Compound  Space group  Case  Method  Result  experiment
tetragonal Al2Te3  I-42d  -  HSE06 hybrid DFT  calculated band gap 3.10 eV  Al2Te3 (phase not stated): band gap = 2.4 eV
cubic Ca6MgCu22  Fm-3m  -  BEEF-vdW  heat of formation -0.13 eV per atom  -
orthorhombic Ra2Ba2O(O2)3  Pmma  (401)-oriented surface  band alignment in G0W0 (on r²SCAN's bands)  ionisation potential of the most stable crystal face from one-shot GW 4.75 eV; electron affinity from one-shot GW 0.00 eV  -
Ca2AgAsSe  P-6m2  -  r2SCAN meta-GGA  bulk elastic modulus 57 GPa  -
orthorhombic Mn3Ir5  Cmmm  -  r2SCAN meta-GGA  shear modulus of elasticity 156 GPa; E-modulus 388 GPa  -
pyrochlore Lu2Ge2O7  -  -  r2SCAN meta-GGA  magnetization M 0.00 μB per atom  -
monoclinic Zr32N43  Cm  interstitial H atom  r2SCAN meta-GGA  binding energy for single-H insertion 0.90 eV; volume occupied by a single inserted H atom 0.6 Å3; M_tot(host cell + one H atom) − M_tot(host cell) 0.00 Bohr magnetons  -
beta-TaON  P21/c  -  HSE06 hybrid DFT  calculated band gap 3.17 eV  band gap = 2.5 eV
K4CuCl5  C2/m  -  r²SCANh  heat of formation -1.91 eV per atom  -
trigonal Ti6Mo9CuZnGe4C12  P3  -  r2SCAN meta-GGA  volume per atom 11.9 Å³/atom  -
Sc2WAl3  P4332  (311) surface  r2SCAN meta-GGA  surface energy γ 1.59 J m⁻²  -
orthorhombic InSbSe3  Pnma  -  HSE06+D3  volume per atom 25.5 Å³/atom  -